DFT results

DD-RSH-CAM run on MgZn3Se4 (P-43m), Pt_Zn center, an ordered alloy finished: PL band width W(300 K) for hole capture by the -1 state = 0.49 eV